| formula | case | method | shortest bond from adsorbate S to surface Cu [Å] |
|---|---|---|---|
| Me2S adsorbed on bare Cu(111) | molecularly adsorbed at 1.14 per nm² | vdW-DF2 | 2.53 |